First-principles data

Task: estimate the mBEEF result for SmBi2O4Br [P4/mmm].
Answer: calculated band gap Eg 0.0 eV